DFT results

Compound, System, Method, Remark, Result
"wurtzite ZnO, clean (10-10) surface", "ordered monolayer of the phosphonic acid C12H11O3P (R-PO(OH)2 → RPO3H* + H*, R = biphenyl-4-yl, H* on a surface anion), coverage 3.98 molecules nm⁻², 2 per surface cell", rev-vdW-DF2, "this kind of calculation missed its lab check; protons moved, so the layer isn't quite the equation's product", "monolayer thickness (top atom of the uncoated surface to top atom of the molecules, excluding H) 10.8 Å"
cubic yttrium oxide, "zirconium substitutional on yttrium neighboring a zirconium substitutional on yttrium (Zr_Y–Zr_Y), most stable configuration of each charge state", DFT-HSE06, the supercell may bias an open shell's anisotropy; not checked against measurements, "formation energy relative to the unstrained crystal at -1.5% hydrostatic volume strain, charge -1, Fermi energy at the valence band edge -80 meV; formation energy relative to the unstrained crystal at +1.5% hydrostatic volume strain, charge -1, Fermi energy at the valence band edge 68 meV; change in defect formation energy at -2% biaxial strain in the (001) plane, most favorable orientation, charge state -1, Fermi level at the VBM -149 meV; change in defect formation energy at +2% biaxial strain in the (001) plane, most favorable orientation, charge state -1, Fermi level at the VBM 30 meV; ΔE_form (-1% strain, uniaxial stress ∥ [110], q = -1, E_F at VBM, most stable orientation) -58 meV; ΔE_form (+1% strain, uniaxial stress ∥ [110], q = -1, E_F at VBM, most stable orientation) -27 meV"
S at the Σ7 (0001) twist grain boundary in hcp Ru, "most stable interstitial site, one solute atom per 1.33 nm²", DFT-r2SCAN, this method missed its lab check, energy of the segregated solute minus that of the solute on a substitutional site in bulk Ru -0.93 eV
"Cl-adsorbed Au(100) (θ = 5.9 Cl/nm², initially adsorbate-free surface)", "reaction HCl(g) → Cl(surface) + 1/2 H2(g), 1.34 nm² slab cell", rev-vdW-DF2//r²SCAN+rVV10, r2SCAN+rVV10 missed its lab check, average reaction energy from zero to this coverage -0.37 eV